ZrIn2Al in I-4m2, No. 119 by HSE06 -> lowest zone-center optical phonon frequency (negative if imaginary) 77.59 1/cm
NiPt2Co in P4/mmm by PET-OMat-S (machine-learned potential) -> highest zone-center phonon frequency of the computed cell 242.7 1/cm
Mg2SiO4 (dimagnesium silicate) in Cmc21, No. 36, pressure: 5 GPa by r2SCAN -> cell parameter a 2.743 Å, b 9.287 Å, unit-cell edge length c 9.296 Å, ρ 3.946 g/cc, average distance from each atom to its closest neighbor 1.834 Å; vs experiment: Mg2SiO4 (forsterite, Pnma) at ambient pressure: density = 3.214 g/cm³ (at STP)
Sn2Ge2STe3 in R3m, No. 160 by PBEsol (remark: doubtful: the gap is so narrow that the bands may be inverted) -> directional harmonic mean hole mass ⟨1/mh*⟩⁻¹ 0.125 m0
Cs2RbI3 in P-3m1, No. 164 by mBEEF -> directional harmonic mean hole mass ⟨1/mh*⟩⁻¹ 1.558 m0
Sc2Se3 (scandium sesquiselenide) in R-3c, No. 167 by evGW0@PBEsol -> theoretical band gap 2.60 eV; vs experiment: Sc2Se3 (Fddd): band gap = 2.13 eV
InAlS3 in R32, No. 155 by LDA -> directional harmonic mean hole mass ⟨1/mh*⟩⁻¹ 0.652 m0
Zr2SnSSe5 in P3m1 by r2SCAN+D3(BJ) -> average electron effective mass 0.46 m0
AsF4 in P1, No. 1 by MACE-MPA-0+D3(BJ) (machine-learned potential) -> lowest zone-center optical phonon frequency (negative if imaginary) 44.21 1/cm
RhIn2 in Cmc21, No. 36, +3% [001] uniaxial strain by MACE-MPA-0 (machine-learned potential) -> lowest zone-center optical phonon frequency (negative if imaginary) 35.16 1/cm
AgAl2Se3I in Cm by OFR2 -> theoretical smallest valence-to-conduction band gap at the same k-point 1.657 eV
Li2BiIO6 in Fm-3m, No. 225 by PBEsol (remark: without LO-TO splitting) -> maximum zone-center phonon frequency (no LO-TO splitting) 719 1/cm
CaZnPH in R-3m, No. 166 by PBEsol (remark: without LO-TO splitting) -> maximum zone-center phonon frequency (no LO-TO splitting) 1296 1/cm
YIn3O6 in R3, No. 146 by r2SCAN -> mean atomic volume 13.2 Å³ per atom
RbHgAuS2 in Cmme, No. 67 by PBEsol (remark: without LO-TO splitting) -> maximum zone-center phonon frequency (no LO-TO splitting) 336 1/cm
SrMgZnAl2 in I-4m2, No. 119 by r2SCAN -> DOS within ~0.2 eV of EF 0.416 states/eV per atom, isotropically averaged Drude plasma energy 5.340 eV, free-carrier plasma energy in the ab plane 4.925 eV, free-carrier plasma energy in the c direction 6.085 eV, direction-averaged ρλ 14.30 10⁻¹⁶ Ω m², ρλ perpendicular to the c-axis 16.24 10⁻¹⁶ Ω m²